Crystal; Space group; System; Method; Remark; Result
third transition state in the aqueous cleavage of the Si-O bond of SiF3-OSi(NH2)3 (a cluster model of silicon oxynitride) by HF with H3O⁺; -; "3 further explicit waters, etchant at 1 mol/L, its parts already together, associative path; at this point: H transfer"; B3LYP-D4/C-PCM; -; "d(Si–O) for the bond to the leaving group 1.804 Å; imaginary frequency (absolute value) 392 cm^-1"
amorphous In-Ga-Zn-O (In:Ga:Zn = 1:1:2); -; "O atom (bonded to 1 In, 1 Ga and 1 Zn; 2.80 Å from the defect) at an O vacancy holding two H (charge +2; as one H on metal and a hydroxyl; the missing O was bonded to 2 In and 2 Zn; nearest metals Zn at 1.8 Å, In at 2.1 Å, In at 2.4 Å, Zn at 3.0 Å and Ga at 3.4 Å)"; DFT-r2SCAN; "not checked against measurements; a learned potential made the glass; without the cell's charged background, about 0.2 eV higher per unit of positive charge; with the core hole its sign may differ"; "initial-state O 1s core-level binding energy shift relative to the O average in the defect-free film 0.66 eV; O 1s binding energy shift without final-state effects, relative to the same atom in the absence of the defect 0.30 eV"
aqueous [Si(C2H3O2)(OH)4]⁻ ion; -; "trigonal bipyramidal, singlet, ligand bound by 1 carboxyl O; ligand, in any protonation state: acetate"; ωB97M-V/SMD//B3LYP-D4 with no outer waters; -; "HOMO energy level (E_HOMO) -10.100 eV; energy of the lowest unoccupied molecular orbital (which may be diffuse) 0.798 eV; ΔE_solv (continuum model) -272.5 kJ mol⁻¹; μ (center-of-mass origin) 2.28 D"
gas-phase reaction cyclo[C(CH2)CHCHCHCH] → cyclo[C(CH2)CHCCHCH] + H; -; -; a collision-limit estimate on CCSD(T)//PBE0-D3(BJ) with Lindemann falloff; not checked against measurements; decadic logarithm of the maximum rate coefficient in s⁻¹ at 300 °C in 100 Pa of N2 -26.9
α-alumina; R-3c; point defect Os_Al, net spin 2 μB at charge +1 and 1 μB at charge 0; HISS; such barriers missed their lab check, and real ones can be far lower; Marcus barrier for hole capture in charge state 0 1.97 eV
HfF4(100) with a single HfF4 unit added; -; ligand transfer F* + BCl3 → Cl* + BFCl2, which hands Cl to the added Hf atom (originally bonded to 6 F), 1.52 nm² cell; r²SCAN+rVV10; not checked against measurements; "binding energy of the reactant on the surface before reaction (negative if bound) -0.95 eV; ΔE (separated reactants → separated products) -0.34 eV; energy of reaction from the isolated reactants to the adsorbed products, without desorption -0.68 eV; ΔE_des of the gaseous product 0.34 eV"
the reaction Ru(CH3)Cp(CO)2* → Ru(CH3)(CO)2* + (Cp)* on Ru(0001); -; -; rev-vdW-DF2; "it probably has a faster way to split; DFT didn't follow the whole path"; "breaking Ru-C bond distance at the TS 2.17 Å; ν‡ (magnitude of the imaginary frequency, fixed slab) 60 cm^-1; total net Bader charge of the adsorbed species in the TS geometry -0.79 e; zero-point energy correction to the forward activation energy -0.08 eV"
Au_6/Gr; -; unreacted with the surface; rev-vdW-DF2; the same calculation in r2SCAN+rVV10 missed its lab check; energy of the heaped or upright form less the flat-lying form 0.21 eV
pristine Mo(110); -; "reaction Mo(MeCp)(CO)2(NO) → O* + C8H7MoNO2* (Mo(MeCp)(CO)2(NO) = dicarbonyl(methylcyclopentadienyl)(nitrosyl)molybdenum) at a full inhibitor layer of (dimethylamino)trimethylsilane (bound by SiMe3(NMe2) → SiC5H14N* + ½ H2; 2.0 per nm²), 1.54 nm² cell"; r²SCAN+rVV10; the inhibitors move aside, over an unknown barrier; "d(N–O) of the reacting pair at the TS 1.71 Å; d(N–Mo) of the reacting pair at the TS 2.13 Å; d(O–Mo) of the reacting pair at the TS 1.95 Å"
CH3CHCHC(ads) → CH2CHCHC(ads) + H(ads) on Al-terminated RuAl(100); -; -; rev-vdW-DF2; not checked against measurements; reaction energy relative to isolated adsorbed species, without coadsorbate interactions 0.32 eV
Si (silicon); Fd-3m; Au interstitial at the (111) intrinsic stacking fault, charge +1, relative to its lowest site in the bulk; PBEsol on rescaled r²SCAN geometries (VASP); not checked against measurements; E_seg (0.0 Å from the fault midplane, coordinated by 6 Si) -0.274 eV
reduced-density amorphous InGaZnO4 (ρ = 4.75 g cm⁻³); -; O atom (bonded to 1 In and 2 Zn at 1.80 to 2.12 Å), defect-free, quenched sample 7; DFT-r2SCAN; "such values missed their lab check; a learned potential made the glass; the sign means little, as η is near 1"; "¹⁷O NMR quadrupolar coupling parameter C_Q 4.99 MHz; EFG tensor asymmetry 1"
gas-phase reaction WCl5(C2H4) → WCl5 + C2H4; -; -; r²SCAN-D4//PBE0-D3(BJ); "this method missed its lab check; spin-orbit coupling is treated only roughly"; bond dissociation enthalpy at 298 K 32.4 kJ mol⁻¹
amorphous InGaO_x (In/Ga = 1/1); -; "O atom (bonded to 1 In and 2 Ga; 3.67 Å from the defect) at interstitial H (charge -1; as a hydroxyl; nearest metals Ga at 2.3 Å, In at 2.5 Å, In at 2.8 Å, In at 3.1 Å and In at 3.4 Å)"; DFT-r2SCAN; "not checked against measurements; a learned potential made the glass; metals trap two of the electrons, and in HSE06 such forms are almost never as stable as charge +1; includes a lasting rearrangement of the glass; without the cell's charged background, about 0.2 eV higher per unit of positive charge; with the core hole its sign may differ"; "initial-state O 1s core-level binding energy shift relative to the O average in the defect-free film 0.17 eV; O 1s binding energy shift without final-state effects, relative to the same atom in the absence of the defect -0.21 eV"
GaAs; F-43m; slip by 1/2[1-10] on (111), in the shuffle set, under 2% tensile biaxial strain in the plane; PBEsol on r²SCAN geometries; not checked against measurements; unstable stacking fault energy γ_usf with in-plane relaxation also allowed 1083 mJ/m²
L12 LuPt3; Pm-3m; r2SCAN structure; PBEsol + Boltzmann transport with a constant mean free path; the same calculation in r2SCAN missed its lab check; low-field Hall coefficient R0 at T = 295 K 3.27 ×10⁻¹⁰ m³/C